harmonic transition-state theory on r2SCAN+rVV10//rev-vdW-DF2 run on reaction Cu(acac)2* → Cu(CH3C(O)CHC(CH2)O)(acac)* + H* on Al-terminated θ-CuAl2(001) precovered with 1.6 acac per nm², 1.83 nm² cell, acac: acetylacetonate (remark: the same calculation in rev-vdW-DF2 missed its lab check on clean surfaces' barriers; the surface itself rearranges; the layer rearranges into a higher form than its reference, and a lower one may exist; it may split as it lands; may be too fast, as any rise to the separated fragments isn't counted) finished: base-10 logarithm of the forward reaction rate constant in s⁻¹ at 200 °C = 1.5, base-10 logarithm of the forward reaction rate constant in s⁻¹ at 300 °C = 3.4, base-10 logarithm of the forward reaction rate constant in s⁻¹ at 400 °C = 4.7
r2SCAN meta-GGA run on beta-Si3N4 (P6_3/m), pair made of silicon-site boron and silicon-site hafnium, charge -1, C1 but nearly Cs symmetry, local vibrational mode: the highest of 3, in a phonon gap (remark: its lab check passed, but had no case like this) finished: ¹¹B→¹⁰B isotope shift of the harmonic frequency for the defect's B atom = 8.2 cm⁻¹
HISS run on wurtzite AlN (P63mc), N on Al's site, net spin 1 μB at charge +1 and 0 μB at charge 0 (remark: such values missed their lab check) finished: photoluminescence linewidth at 0 K for recombination of a conduction-band electron with the defect in charge state +1 = 0.41 eV, PL FWHM (0 K, hole capture, initial charge 0) = 0.78 eV
rev-vdW-DF2 run on adsorbate-free monoclinic HfO2(-111) surface, ordered monolayer of the thiol C7H8S (R-SH → RS* + H*, R = benzyl, H* on a surface anion), 2.29 molecules per nm², 1 per cell (remark: this kind of calculation missed its lab check; such tilts were far too large) finished: chain tilt angle from the surface normal = 71 deg
transition-state theory on rev-vdW-DF2//r2SCAN+rVV10 run on a-InGaZnO4 with an OH site density of 6.9 sites/nm², reaction C4H9S* → C4H8 + S* + H* at a full inhibitor layer of butanethiol (bound by BuSH + OH* → C4H9S* + H2O; 5.2 per nm²), 1.16 nm² cell (remark: r2SCAN+rVV10 missed its lab check on layers' densities and losses; one patch of a glass that a learned potential made; other bonds change too; the slab has a lower form; with estimated vibrations) finished: log10 of the forward rate constant in s⁻¹ at 250 °C = -3.9
r2SCAN+rVV10 run on SmAlO3 in the hexagonal 4H structure, stress-free (remark: not checked against measurements; the 4H hexagonal cell's phonons weren't tested) finished: total energy with respect to the perovskite phase = 527.0 meV per formula unit
r2SCAN meta-GGA run on amorphous In-Ga-Zn oxide (In:Ga:Zn = 3:2:1), O atom (bonded to 1 In and 2 Ga; 3.04 Å from the defect) at an O vacancy holding one H (charge +1; as H on metal; the missing O was bonded to 2 In, 1 Ga and 1 Zn; nearest metals Ga at 1.9 Å, Zn at 2.5 Å, In at 2.7 Å, In at 3.1 Å and In at 3.6 Å) (remark: not checked against measurements; a learned potential made the glass; without the cell's charged background, about 0.2 eV higher per unit of positive charge; with the core hole its sign may differ) finished: O 1s XPS binding energy shift (initial-state approximation) referenced to the mean of all O sites in the defect-free film = 0.08 eV, O 1s binding energy shift in the initial-state approximation, relative to the same atom without the defect = 0.01 eV
r2SCAN+rVV10 run on Cu (111) surface, no adsorbates, etch step HF(g) → F (on 3 Cu) + H (on 3 Cu) (HF breaking its H-F bond), 0.88 nm² cell (remark: not checked against measurements) finished: adsorption energy before reaction (negative if bound) = -0.20 eV, reaction energy referenced to the separated reactants = -0.70 eV
r2SCAN-D4//ωB97X-D3(BJ) run on the gas-phase dissociative ionization e⁻ + BeMe2 → BeMe + CH3⁺ + 2 e⁻ (remark: not checked against measurements) finished: 0 K thermochemical threshold energy = 13.83 eV
r2SCAN-D4//ωB97X-D3(BJ) run on gas-phase dissociative ionization e⁻ + IrMeF3 → IrF3⁺ + CH3 + 2 e⁻ (remark: not checked against measurements; includes a large, rough spin-orbit shift; a ground state's spin is unsure) finished: 0 K thermochemical threshold energy = 12.94 eV
rev-vdW-DF2//r2SCAN+rVV10 run on (N,N'-diisopropylacetamidinato)copper dimer adsorbed on α-cristobalite SiO2(101) with 4.9 single silanols per nm², coverage 0.61 per nm², intact (remark: the same calculation in r2SCAN+rVV10 missed its lab check) finished: adsorption energy, negative when adsorption is favourable = -1.47 eV
HSE06 (relaxed in HSE06) run on interstitial O in amorphous In2O3, mean over sites (remark: a learned potential made the glass; not checked against measurements, and a related check on crystals missed) finished: correlation energy U = -0.73 eV